free-OH-terminated a-SiO2, reconstructed, then dosed with HF at 0.7 nm⁻², recoil ejection of F from the surface, outermost F coordinated to 1 Si of the surface, kicked straight out along the normal, lateral cell area 1.45 nm², 0 K
functional: r²SCAN+rVV10 on r²SCAN geometries
remark: not checked against measurements; a learned potential made the glass
unrelaxed removal energy of neutral F (all atoms fixed): 7.10 eV